orthorhombic ScGaAlN3 (Imm2), -1.5% axial strain in the [010] direction / DFT-PBEsol / longest distance from N to its first shell of neighbours 2.202 Å / mean transverse strain 0.429 %
orthorhombic CBrN (Pmmn) / HSE06+D3 / longest distance from N to its first shell of neighbours 1.157 Å
orthorhombic Sc2HfN (Immm) / DFT-r2SCAN / longest distance from N to its first shell of neighbours 2.244 Å
Si2CN4 (Aea2), -1.2% uniaxial strain along [100] / DFT-HSE06 / longest distance from N to its first shell of neighbours 1.724 Å / mean transverse strain 0.190 %
monoclinic ordered Sc0.25Al0.75N (Pm), +3% equibiaxial strain in (100) / DFT-r2SCAN / longest distance from N to its first shell of neighbours 2.174 Å / strain normal to the (100) plane -3.191 %
AlB2N3 (P3m1), +1% uniaxial strain along [11-20], other dimensions held / DFT-r2SCAN (remark: doubtful: a label or description may not fit the structure that was computed) / longest distance from N to its first shell of neighbours 1.691 Å
PNO (Cc), +3% biaxial strain in the (001) plane / DFT-r2SCAN / longest distance from N to its first shell of neighbours 1.555 Å / strain normal to the (001) plane -1.758 %
monoclinic elemental nitrogen (C2/c), +2% axial strain in the [001] direction / rev-vdW-DF2 / longest distance from N to its first shell of neighbours 1.108 Å / mean transverse strain -0.871 %
Ga2NSb (Pmc21), at 4 GPa / DFT-r2SCAN / longest distance from N to its first shell of neighbours 2.052 Å / change in volume -4.014 %
Al3NP2 (Imm2), at 15 GPa / DFT-HSE06 / longest distance from N to its first shell of neighbours 1.942 Å / change in volume -10.06 %
monoclinic InGa3As3N (Pm), +2.4% axial strain in the [001] direction / DFT-r2SCAN / longest distance from N to its first shell of neighbours 1.981 Å / mean transverse strain -0.549 %
orthorhombic AlBN2 (Pmn21), -1.5% equibiaxial strain in (001) / DFT-r2SCAN / longest distance from N to its first shell of neighbours 1.855 Å / strain normal to the (001) plane 0.975 %
orthorhombic ordered Sc0.5Al0.5N (Pmmn), -1.5% axial strain in the [100] direction / DFT-r2SCAN / longest distance from N to its first shell of neighbours 2.230 Å / mean transverse strain 0.281 %
baddeleyite-type NbNO (P21/c), +0.5% equibiaxial strain in (010) / DFT-r2SCAN / longest distance from N to its first shell of neighbours 2.214 Å / strain normal to the (010) plane -0.326 %
monoclinic Ba2N2H (C2/c), -1% equibiaxial strain in (001) / DFT-r2SCAN / longest distance from N to its first shell of neighbours 1.278 Å / strain normal to the (001) plane 0.703 %
orthorhombic tritantalum pentanitride, +0.75% equibiaxial strain in (010) / DFT-r2SCAN / longest distance from N to its first shell of neighbours 2.260 Å / strain normal to the (010) plane -0.615 %